## monoclinic C4H4Cl2HgN2O (space group P21/c), under 3 GPa
LDA results
electron effective mass: 1.63 m_e

## rhombohedral TiTaCa2O6 (space group R3)
MS-PBEl results
density of states within about 0.2 eV of the Fermi level: 0.249 states/eV per atom

## In3Ga3P2As4 (space group P3m1)
HSE06 results
theoretical smallest direct gap: 0.860 eV

## orthorhombic NiCu (space group Pmma)
HSE06 results
Poisson's ratio (Hill average): 0.334
longitudinal speed of sound in a polycrystal: 5.231 km/s
transverse speed of sound in a polycrystal: 2.612 km/s
elastic Debye temperature: 390.5 K

## trigonal zinc hexafluorogermanate (space group P-31c)
SevenNet-0 (machine-learned potential) results
elastic constant C44: 33.07 GPa
Poisson's ratio (Hill average): 0.197
longitudinal speed of sound in a polycrystal: 4.275 km/s
transverse speed of sound in a polycrystal: 2.627 km/s
elastic Debye temperature: 372.1 K

## tetragonal Ni4Co4N (space group I4/mmm), +3.6% strain applied along the [001] axis
r2SCAN results
density of states within about 0.2 eV of the Fermi level: 0.861 states/eV per atom
spin polarisation near the Fermi level: -72.38 %
largest spin moment on one atom: 1.740 μB

## tetragonal WNbGe (space group P4/nmm)
LDA results
density of states within about 0.2 eV of the Fermi level: 0.708 states/eV per atom

## β-HgS (space group F-43m), +1.5% biaxial strain in the (001) plane, other dimensions held
r2SCAN results
energy relative to the unstrained cell: 4.127 meV/atom
mean in-plane stress, positive in tension: 1.696 GPa

## Sc2N3 (space group P-3m1)
PET-OMat-S (machine-learned potential) results
volume: 11.7 Å³/atom

## tetragonal W2Ta5 (space group I4/mmm)
PBEsol results
density of states within about 0.2 eV of the Fermi level: 0.923 states/eV per atom

## cubic NiYSb (space group F-43m), ε_biax = +1.6% in the (001) plane
GW (G0W0@PBE) results
theoretical smallest direct gap: 1.532 eV

## FeCr2SnO6 (space group R3)
r2SCAN results
density: 5.875 g/cm³
mean distance to the nearest neighbour: 1.996 Å
lattice constant a: 5.146 Å
lattice constant c: 13.85 Å
mean distance from the Fe site to its 6 nearest neighbours: 2.116 Å

## Ga2AlP3 (space group C222)
GAM results
volume: 20.8 Å³/atom

## rhombohedral Ba4SbO6 (space group R-3c)
HSE06 results
theoretical band gap: 0.00 eV

## cubic GaCuC4N4 (space group P-43m)
PBEsol results
electron effective mass: 2.31 m_e

## CrHfCN (space group R3m)
PBEsol results
remark: not the ground state
density: 10.42 g/cm³
mean distance to the nearest neighbour: 2.127 Å
lattice constant a: 3.119 Å
lattice constant c: 14.56 Å
mean distance from the Cr site to its 6 nearest neighbours: 2.122 Å